Simulation summary

clean p(2×2)-reconstructed Si(100) surface with asymmetric (buckled) dimers after uptake of 5.1 Br atoms/nm², reaction Br(g) → Br(surface), surface area of 1.18 nm² per cell by rev-vdW-DF2//r2SCAN+rVV10 (remark: r2SCAN+rVV10 missed its lab check on metals) => mean energy change of the reaction on going from zero to this coverage -3.49 eV
non-crystalline InGaZnO4, O atom (bonded to 3 Ga; 3.76 Å from the defect) at an O vacancy holding one H (charge -1; as H on metal; the missing O was bonded to 3 In and 1 Ga; nearest metals Ga at 2.0 Å, Ga at 2.2 Å, In at 2.3 Å, In at 2.3 Å and In at 2.9 Å) by r2SCAN (remark: not checked against measurements; a learned potential made the glass; metals trap two of the electrons, and in HSE06 such forms are almost never as stable as charge +1; includes a lasting rearrangement of the glass; without the cell's charged background, about 0.2 eV higher per unit of positive charge; with the core hole its sign may differ) => O 1s BE shift (initial state only) vs. mean O BE of the defect-free film 0.66 eV, initial-state oxygen 1s core-electron binding energy minus that of the same atom without the defect -0.07 eV
gaseous SiF3(OSiH3) by PBE0-D3(BJ) => μ 2.05 D, energy of the highest occupied molecular orbital -9.70 eV, computed E_gap (HOMO-LUMO) 9.01 eV, zero-point vibrational correction 104.3 kJ mol⁻¹, S°_298 381 J/(mol K), wavenumber of the strongest IR-active mode in the harmonic approximation 1198 1/cm
NH3-assisted aqueous-phase reaction GeH2(GeH3)-GeH3 + H2O (Ge–Ge cleavage, Ge cluster model), direct mechanism with no adduct intermediate, 3 additional explicit waters, etchant concentration 1 mol/L by ωB97M-V/SMD//B3LYP-D4 (remark: this method missed its lab check; no saddle was found, so a constrained structure stands in for it) => free energy of the first transition state (Ge–O bond formation, Ge–Ge bond breaking and hydrogen transfer) with respect to the isolated reactants at 25 °C 126.9 kJ mol⁻¹
gas-phase reaction ZnCl(NHiPr) → ZnHCl + HN=CMe2 by transition-state theory on r2SCAN-D4//PBE0-D3(BJ) (remark: not checked against measurements) => log10 k_uni (s⁻¹) in the high-pressure limit at 200 °C -3.9, log10 k_uni (s⁻¹) in the high-pressure limit at 300 °C -0.9, log10 k_uni (s⁻¹) in the high-pressure limit at 400 °C 1.2
beta-N4Si3 (space group P6_3/m), C on the N site next to Ge on the Si site, charge 0, spin 1/2, on the N site with 3 Si at a mean 1.73 Å, about Cs symmetry, nucleus: N with 2 Si at 1.72 Å and 1 Ge at 1.82 Å, 3.02 Å from the atom with the most spin, mean of 2 alike by r2SCAN on HSE06 geometries (remark: in a test radical the isotropic part was over 25% off the all-electron value) => ¹⁴N isotropic hyperfine coupling constant 1.57 MHz, b(¹⁴N) in A∥ = a + 2b 0.72 MHz
tetragonal P42/nmc ZrO2 with Y substituting 6.25% of the cation sites and charge-compensating vacancies on 1.56% of the O sites, polar-phase (111) in-plane lattice, ε∥ = +2%, this phase in its lowest-energy epitaxial orientation, single quasirandom Zr30Y2O63 supercell by r2SCAN+rVV10 (remark: this method missed its lab check; the tetragonal cell is distorted, and is tetragonal only on average; functionals disagree widely) => average low-frequency dielectric constant at constant strain 37.3, static ε^S33 in the film frame, fourfold axis at ~55° to the film normal 27.4, lowest principal static dielectric constant at constant strain 20.3, intermediate principal static κ at fixed strain 33.4, largest principal static dielectric constant at fixed strain 58.1
SiH(CH3)2/Pt(111) adsorption system by rev-vdW-DF2 (remark: some starts fell apart, so it may be short-lived) => shortest interfacial Si–Pt bond, adsorbate Si to surface Pt 2.36 Å, internal C-Si bond length of the adsorbate 1.88 Å, internal Si-H bond length of the adsorbate 1.50 Å
acetic acid adsorbed on bare Ni(111), coverage 1.20 per nm², intact by vdW-DF2 => closest bonding distance of adsorbate O to surface Ni 2.10 Å
tetragonal P42/nmc Hf0.5Zr0.5O2 with Mg substituting 3.12% of the cation sites and charge-compensating vacancies on 1.56% of the O sites, polar-phase (001) in-plane lattice, ε∥ = 0%, this phase in its lowest-energy epitaxial orientation, single quasirandom Zr16Hf15MgO63 supercell by LDA (remark: not checked against measurements; the cell is held, and may deform if free) => one third of the trace of the optical dielectric tensor 5.29
amorphous Al2O3 with 7.2 F per nm², C atom (bonded to H, 2 C and Co; one of 5 alike) of intact adsorbed CoCp(CO)2, coverage 0.90 per nm² by r2SCAN on r2SCAN+rVV10 geometries (remark: one small patch, and a learned potential made the glass; the surface is metastable, as it has a lower form; a bond of the surface opens) => Bader charge on C in the ground state -0.14 e, Bader charge on core-ionised C, counting the hole's positive charge -1.26 e, gain in QTAIM electron population of the adsorbate due to the core hole (exaggerates the charge transfer) 0.06, spread of the C 1s initial-state shifts across like atoms (highest minus lowest) 0.35 eV
CH3NCH2/Ir(111) adsorption system by rev-vdW-DF2 => shortest interfacial C–Ir bond, adsorbate C to surface Ir 2.09 Å, shortest interfacial N–Ir bond, adsorbate N to surface Ir 2.10 Å, internal C-H bond length of the adsorbate 1.10 Å, r_max(C–N), adsorbate-internal bonds 1.47 Å